First-principles data

Task: estimate the HSE06 on r2SCAN geometries result for an O atom (bonded to 2 In and 1 Ga; 2.91 Å from the defect) at an O vacancy holding two H (charge +2; as one H on metal and a hydroxyl; the missing O was bonded to 3 In and 1 Ga; nearest metals In at 2.1 Å, Ga at 2.1 Å, In at 2.4 Å, In at 2.6 Å and In at 3.3 Å) in amorphous In-Ga oxide (In:Ga = 2:1) (remark: such values missed their lab check; a learned potential made the glass).
Answer: quadrupole coupling C_Q of ¹⁷O 5.74 MHz